Calculations on AlMe3 adsorbed on fluorinated monoclinic HfO2(-111), with 18.3 F per nm² (undissociated, 0.76 molecules/nm²) with ωB97M-V//r²SCAN+rVV10 (remark: not checked against measurements; partly dissociated, with a bond stretched by over 18%; counts from the monomer, though the vapour can be largely dimers; the surface is metastable, as it has a lower form; at best metastable, as a reacted form is lower in r2SCAN+rVV10; a bond of the surface opens) yield an adsorption energy (negative if bound) of -0.98 eV. With RPBE//rev-vdW-DF2, we obtain for CHCHCCH(a) → CHCHC(a) + CH(a), θ-CuAl2(001), Al termination (remark: not checked against measurements) a ΔrE for separately adsorbed species of -0.44 eV. With r²SCAN, we obtain for 4H-SiC (P63mc) with Ga on 2.08% of the C sites (1.0×10²¹ cm⁻³) (periodic array of neutral dopants, site beside 4 Si (hexagonal), at the undoped r2SCAN lattice, site symmetry 3m) (remark: not checked against measurements; another form is close in energy, and other methods may prefer it) a mean Ga nearest-neighbour bond length of 2.170 Å, a minimum nearest-neighbor bond length d_min of Ga of 2.157 Å, a longest bond length around Ga of 2.174 Å, a displacement Δr of Ga relative to the host lattice site of 0.03 Å, a M_tot per dopant of 1 μ_B and a mean bond distance between the atom to be replaced and its first neighbours in the perfect host crystal of 1.886 Å. Calculations on an O atom (bonded to 3 In and 1 Zn; 3.20 Å from the defect) at an O vacancy holding two H (charge 0; as two H on metals; the missing O was bonded to 1 In, 1 Ga and 1 Zn; nearest metals Zn at 2.6 Å, In at 2.6 Å, Ga at 2.7 Å, Zn at 2.9 Å and Zn at 3.2 Å) in low-density amorphous InGaZnO4 (5.53 g/cm³) with HSE06 on r²SCAN geometries (remark: such values missed their lab check; a learned potential made the glass) yield a ¹⁷O quadrupole coupling C_Q (eQV_zz/h) of -2.17 MHz. Calculations on the gas-phase ligand exchange InCl3 + Al(C2H5)3 → In(C2H5)Cl2 + Al(C2H5)2Cl with ωB97X-D3(BJ) yield a length of the newly formed In–C bond in the first product of 2.12 Å, a Mayer bond order between the newly bonded In and C atoms in the first product of 1.02, a net atomic charge of In in the first product by Hirshfeld partitioning of 0.62 e, an Al-Cl distance (new bond, second product) of 2.11 Å, a Mayer bond order of the new Al-Cl bond in the second product of 1.14 and a q(Al) (Hirshfeld, second product) of 0.56 e. Calculations on Cu at the (10-13)[1-210] symmetric tilt grain boundary in hcp Ru (one solute atom per 0.67 nm²) with GGA-PBEsol (remark: only its sign in r2SCAN was checked against measurements) yield a Rice-Wang ΔW_sep per solute, most favorable free-surface site on either side of the fracture (< 0 embrittling) of -0.79 eV. With PBEsol on HSE06 geometries, we obtain for interstitial Ta in diamond cubic Si (Fd-3m) (charge 0, spin 1/2, about C3v symmetry, nucleus: Si with 4 Si at 2.32 to 2.35 Å, 4.84 Å from the atom with the most spin) (remark: sensitive to the k-mesh) an atomic spin population (Voronoi partitioning) of 0.027 electrons. With transition-state theory on r²SCAN+rVV10, we obtain for the reaction [C4H9O3P]H* + Hf(NEtMe)4 → [C4H9O3P]Hf(NEtMe)3* + HNEtMe (Hf(NEtMe)4 = tetrakis(ethylmethylamido)hafnium) at a full inhibitor layer of butylphosphonic acid (bound by BuPO3H2 + OH* → PC4H10O3* + H2O; 3.4 per nm²) on amorphous SiO2 with 4.1 OH/nm² (A = 1.45 nm², P = 10 Pa) (remark: not checked against measurements; a chelated product may be lower; from a constrained structure, not a true saddle; one patch of a glass that a learned potential made; the slab has a lower form; the top may be a constrained point on the way into the layer; with estimated vibrations) a log10(k_rev/s⁻¹) at 250 °C of -2.6. With HSE06 on r²SCAN+rVV10 geometries, we obtain for zinc blende Al0.75Sc0.25N with Be on 6.25% of the cation sites and compensating vacancies on 2.08% of the N sites (stress-free, one quasi-random Al33Sc12Be3N47 cell) (remark: not checked against measurements) a VBM relative to wurtzite, aligned at the anions of 0.00 eV and a ΔEc relative to wurtzite (anion-aligned) of -0.93 eV. Calculations on cyclo[C(CHCH2)CHCHCHCHCH] adsorbed on Mo(111) with RPBE//rev-vdW-DF2 (remark: the same calculation in rev-vdW-DF2 missed its lab check) yield an adsorption energy E_ads (negative = bound) of -1.12 eV and a formation energy relative to CH4(g) and H2(g) of 8.69 eV. With r²SCAN+rVV10, we obtain for wurtzite-type AlN substituted with calcium on 12.5% of the cation sites and compensating nitrogen vacancies on 4.17% of the nitrogen sites (fully relaxed, single Al42Ca6N46 SQS, single domain) (remark: this method missed its lab check) a d33 piezoelectric coefficient of 8.7 pm/V, a d31 piezoelectric coefficient of -3.7 pm/V, a d15 piezoelectric coefficient of -4.2 pm/V and an effective d33,f of a film clamped by its substrate, along c of 6.02 pm/V. With transition-state theory on rev-vdW-DF2//r²SCAN+rVV10 (no better than guessing on published processes), we obtain for the initial uptake of MoCl5 after the inhibitor 1,3-dimethylimidazol-2-ylidene (100 Pa; a full layer wherever it stays) on clean molybdenum (110) versus OH-terminated amorphous SiO2 (4.1 OH/nm²) (10 Pa precursor partial pressure) (remark: this method missed its lab check on sticking probabilities; first steps on ideal surfaces, not a film's selectivity; one patch of a glass that a learned potential made; the limits are for a further step that takes 1 s or no time; the slab has a lower form; this approach missed its lab check on selectivity; uptake on Mo(110) may be too high; uptake on SiO2 may be too low) a lower limit of log10 of the uptake-rate ratio Mo(110)/SiO2 at 550 °C of -3.4 and an upper limit of log10 of the uptake rate on Mo(110) over that on SiO2 at 550 °C of 2.8.